Within DFT (r2SCAN), the (11-20) facet of ZnS (P3m1) (terminated by ZnS over ZnS) is found to have a tensile surface stress averaged over directions of 0.2 N/m.
The (10-11) facet of paraelectric hexagonal YMnO3 (terminated by half a plane of Y over 2 O) was studied in r2SCAN+U, where its tensile surface stress averaged over directions equals -0.4 N/m.
The (010) facet of K3GaTe3 (P2_1/c) (terminated by KTe over KTe and K) was studied in r2SCAN+rVV10, where its tensile surface stress averaged over directions equals -0.1 N/m.
The (111) facet of Ca3SnS4 (P4/mmm) (terminated by half a plane of SnS over CaS) was studied in DFT (r2SCAN), where its tensile surface stress averaged over directions equals 0.6 N/m.
Within DFT (r2SCAN), the (10-10) facet of Ni2Ge (P6_3/mmc) (terminated by NiGe over 2 Ni) is found to have a tensile surface stress averaged over directions of 5.1 N/m.
The (001) facet of YPd5As (P4/mmm) (terminated by half a plane of As over 2 Pd) was studied in DFT (r2SCAN), where its tensile surface stress averaged over directions equals 1.0 N/m.
The (10-10) surface of HfTiAs2 (P63mc) (ending in As (out of HfTiAs) over HfTi (out of HfTiAs) and 2 As) was studied in DFT (r2SCAN), where its tensile surface stress averaged over directions equals 1.0 N/m.
The (100) facet of MnRhSb (F-43m) (terminated by half a plane of Rh over MnSb) was studied in DFT (r2SCAN), where its tensile surface stress averaged over directions equals 1.0 N/m.
The (10-10) facet of Sr3CrTi2O9 (P-3m1) (terminated by half a plane of O over SrTiO) was studied in DFT (r2SCAN), where its tensile surface stress averaged over directions equals -0.1 N/m.
The (001) facet of CaLaSn (I4/mmm) (terminated by La over Sn) was studied in DFT (r2SCAN), where its tensile surface stress averaged over directions equals 1.0 N/m.
Within DFT (r2SCAN), the (110) surface of Zn2SnGeN4 (Pmn21) (ending in GeN over ZnN) is found to have a tensile surface stress averaged over directions of -0.9 N/m.
Within DFT (r2SCAN), the (001) surface of ScWN3 (P21/m) (ending in N over W) is found to have a tensile surface stress averaged over directions of 2.6 N/m.
The (10-14) facet of La2TeF4 (R-3m) (terminated by F over F and La) was studied in DFT (r2SCAN), where its tensile surface stress averaged over directions equals 0.7 N/m.
Within DFT (r2SCAN), the (11-20) facet of LaCuZnP2 (P3m1) (terminated by LaCuZnP2 over LaCuZnP2) is found to have a tensile surface stress averaged over directions of 0.5 N/m.
Within DFT (r2SCAN), the (010) facet of CaPtIn2 (Cmcm) (terminated by Ca over 2 In) is found to have a tensile surface stress averaged over directions of 0.4 N/m.
Within r2SCAN+rVV10, the (011) facet of LaCuTeSe (P2_1/c) (terminated by Cu over Te) is found to have a tensile surface stress averaged over directions of 0.6 N/m.